Task: estimate the r2SCAN ΔSCF on r2SCAN+rVV10 geometries result for an Al atom (in C4H10Al; bonded to 2 C, and to 2 O of the surface) of the adsorbed product of the step O-H* + AlEt3 → O-AlEt2* + C2H6 on hydroxylated (0001) slab of hexagonal La2O3 (OH coverage: 10.0 nm⁻²) (surface coverage 0.83 nm⁻²) (remark: not checked against measurements; one of several forms of this termination; the surface is metastable, as it has a lower form; the product may have lower forms).
Answer: initial-state part of the Al 2p3/2 shift (relative to Al bonded to 3 C in gaseous AlEt3) -1.50 eV